{"formula": "Sn₂Cu₃Ag₃", "sg": "Pmm2", "case": "+0.75% equibiaxial strain in (100)", "xc": "DFT (LDA)", "cell length a [Å]": 4.428, "b lattice parameter [Å]": 5.757, "c lattice constant [Å]": 4.926, "density ρ [g/cc]": 9.940, "average nearest-neighbor distance ⟨dNN⟩ [Å]": 2.703, "shortest Cu–neighbor distance in the first coordination shell [Å]": 2.655}
{"formula": "marcasite-type ruthenium diantimonide", "sg": "Pnnm", "xc": "r2SCAN+rVV10", "bulk modulus B [GPa]": 131}
{"formula": "2H-CuAlO2", "sg": "P63/mmc", "case": "+2.4% biaxial strain in the (0001) plane", "xc": "PBEsol+D3(BJ)", "energy relative to the unstrained structure [meV atom⁻¹]": 11.88, "average in-plane normal stress (+ tensile, − compressive) [GPa]": 7.796}
{"formula": "BiCoO3", "sg": "R3c", "xc": "DFT-PBEsol", "cell length a [Å]": 5.406, "c lattice constant [Å]": 12.86, "density ρ [g/cc]": 9.668, "average nearest-neighbor distance ⟨dNN⟩ [Å]": 2.008, "shortest Co–neighbor distance in the first coordination shell [Å]": 1.920, "longest Co bond length in the first coordination shell [Å]": 1.954}
{"formula": "HgMgTe₂", "sg": "Imma", "xc": "DFT (LDA)", "remark": "doubtful: it includes the strain energy of another functional's geometry", "ΔE relative to the P4/mmm configuration [meV atom⁻¹]": 36.03}
{"formula": "AgMo", "sg": "Pm3̄m", "xc": "PET-OMat-S (machine-learned potential)", "volume [Å^3/atom]": 16.6}
{"formula": "TiPbS₃", "sg": "Pm3̄m", "xc": "DFT-PBEsol", "electronic density of states near the Fermi level (within about 0.2 eV) [states/eV per atom]": 0.322}
{"formula": "bcc elemental antimony", "xc": "DFT-PBEsol", "bulk modulus B [GPa]": 71, "lab value": "Sb (trigonal, R-3m): bulk modulus 40.4 GPa (single crystal, 295 K, Reuss value from single-crystal elastic constants)"}
{"formula": "Sn₂SrBa₃O₈", "sg": "Amm2", "xc": "MACE-MPA-0 (machine-learned potential)", "volume [Å^3/atom]": 16.6}
{"formula": "CuAg₂ClBr₂", "sg": "P3m1", "xc": "RPBE+D3", "volume [Å^3/atom]": 21.9}
{"formula": "MoTi", "sg": "Cmmm", "xc": "DFT-r2SCAN", "remark": "doubtful: it includes the strain energy of another functional's geometry", "formation energy [eV/atom]": -0.04}
{"formula": "C49 hafnium disilicide", "xc": "MACE-MPA-0 (machine-learned potential)", "Debye temperature from elastic wave velocities [K]": 485.1}